1. InK₂O₄Tl (P2/m), Cd substituting for Tl (CdTl), 1 in 6: LDA calculated largest gap near EF 1.139 eV, calculated E_LUMO − E_HOMO 0.000 eV